| Formula | Case | Functional | Remark | Free-surface segregation energy from a substitutional site in bulk Ru (negative if bound) (solute left where the cleavage finds it) [eV] |
|---|---|---|---|---|
| hcp Ru Σ7 (21-30)[0001] symmetrical tilt grain boundary with Cu impurity | 0.61 nm² per solute atom | r2SCAN meta-GGA | not checked against measurements; the host has moments that may be an artifact | -1.36 |